Compound, Case, Theory, Remark, ¹⁷⁷Hf principal hyperfine coupling constant (smallest in magnitude) [MHz], Principal component of A(¹⁷⁷Hf) with the second-largest magnitude [MHz], Principal component of A(¹⁷⁷Hf) with the largest absolute value [MHz]
ferroelectric orthorhombic HfO2, "pair made of an aluminum atom occupying a hafnium lattice site and a nitrogen atom occupying an oxygen lattice site, charge +1, spin 1/2, on the O site with 3 Hf at a mean 2.10 Å, about C1 symmetry, nucleus: Hf with 7 O at 2.05 to 2.27 Å, 3.06 Å from the atom with the most spin", DFT-HSE06, the electron may be partly the host's own; the isotropic part lacks core polarization, 24.3, 24.5, 31.0